DFT results

a slab model of the orthorhombic Pca21 Hf0.5Zr0.5O2 (111) surface (free-standing, 5 cation layers) (polar axis c, Hf and Zr in alternate planes, at +1.5% biaxial strain, with 1 × (OH⁻ added on the positive face and H⁺ added on the negative face) per 47 Å² cell) was studied in r2SCAN+rVV10 (remark: not checked against measurements), where its separation of cation layers 1 and 2 (layer 1 at the face with positive polarization charge) equals 2.930 Å, its separation of cation layers 2 and 3 (layer 1 at the face with positive polarization charge) equals 2.904 Å, its separation of cation layers 3 and 4 (layer 1 at the face with positive polarization charge) equals 2.914 Å and its separation of cation layers 4 and 5 (layer 1 at the face with positive polarization charge) equals 2.900 Å.
Within r2SCAN+rVV10, a free-standing (100) film of 2 cation layers cut from polar orthorhombic (Pca21) HfO2 (polar axis c, in-plane lattice relaxed, with areas as cut, bare) (remark: not checked against measurements; the film left that phase as it relaxed, and what it became depends on the search) is found to have an interlayer spacing between cation layers 1 and 2 (numbered from the surface, averaged over both faces) of 2.389 Å.
Within r2SCAN+rVV10, a free-standing (011) film of 8 cation layers cut from polar orthorhombic (Pca21) ZrO2 (polar axis c, with 4 H2O taken up on each face per 38 Å² cell) (remark: not checked against measurements) is found to have a separation of cation layers 1 and 2 (layer 1 at the face with positive polarization charge) of 1.633 Å, a separation of cation layers 2 and 3 (layer 1 at the face with positive polarization charge) of 1.863 Å, a separation of cation layers 3 and 4 (layer 1 at the face with positive polarization charge) of 1.798 Å, a separation of cation layers 4 and 5 (layer 1 at the face with positive polarization charge) of 1.817 Å, a separation of cation layers 5 and 6 (layer 1 at the face with positive polarization charge) of 1.801 Å and a separation of cation layers 6 and 7 (layer 1 at the face with positive polarization charge) of 1.782 Å.